With PBEsol, we obtain for Nb2Os in P-3m1 (on the lattice of V2Os) a density of states within about 0.2 eV of the Fermi level of 0.509 states/eV per atom and a mean Fermi velocity of 7.796 10⁵ m/s.

With LAK, we obtain for Li2SnGeS4 in Cm (-1.5% biaxial strain in the (100) plane) a volume of 22.1 Å³ per atom.

Calculations on Nb5B6 in Cmmm with r2SCAN yield a lattice constant a of 3.154 Å, a lattice constant b of 22.79 Å, a lattice constant c of 3.304 Å, a density of 7.402 g/cm³, a mean distance to the nearest neighbour of 2.098 Å and a shortest distance from Nb to its first shell of neighbours of 2.371 Å.

With r²SCAN+rVV10, we obtain for AsSeBr in P3m1 a formation energy of -0.39 eV per atom.

Calculations on TiMnSb in P4/nmm with SevenNet-l3i5 (machine-learned potential) yield an elastic constant C44 of 9.63 GPa and a Poisson's ratio (Hill average) of 0.405.

With LDA, we obtain for Hf2MnNi3 in R-3m (spins tetrahedral) (remark: doubtful) an energy relative to the parallel start of 57.12 meV per Mn atom.

With HSE06@PBE, we obtain for KF2H in R-3m a theoretical band gap of 8.84 eV.

With TASK, we obtain for Ba3Mg2Cu2As4 in P-3m1 an electron effective mass of 0.73 electron masses.

With HSE06, we obtain for Si2N2O in Cmc21 a theoretical band gap of 6.62 eV.

Calculations on FeIr3Ga2 in P4/mmm with PBEsol+DMFT yield a largest lasting moment of a d shell in the paramagnet of 2.858 μB and a largest instantaneous moment of a d shell of 3.010 μB.

With HSE06, we obtain for CsRbMgPb in Ama2 a theoretical band gap of 0.23 eV.

With r²SCAN+D3(BJ), we obtain for C7H8S in P21 a shortest distance from H to its first shell of neighbours of 1.082 Å and a longest distance from H to its first shell of neighbours of 1.349 Å.

Calculations on MgTi4Ag2Zn in R-3m with HSE06 (remark: doubtful) yield a volume of 17.5 Å³ per atom.

With PET-OMat-S (machine-learned potential), we obtain for Nb6V7 in R-3m (remark: without LO-TO splitting) a highest zone-center phonon of 323 cm⁻¹.

Calculations on Sr2Ag2ZrSe4S in Cm with HSE06 yield a volume of 25.0 Å³ per atom.

Calculations on orthorhombic SiS2 in Ibam with HSE06+D3 yield a longest distance from S to its first shell of neighbours of 2.126 Å.